Computed values

With r²SCAN molecular dynamics, we obtain for one impact of a neutral 25 eV H atom on rearranged form of amorphous SiO2 with F (incident along the normal, aimed at a point 0.1 Å from the highest Si atom, on a line that passes 0.89 Å from F 0.8 Å above the top and 0.10 Å from Si 0.4 Å below the top, slab at 0 K, depths below the host's highest atom, negative above it) (remark: one trajectory, not a mean; a learned potential made the glass) an E_kin of the slab at 52.6 fs of 0.64 eV.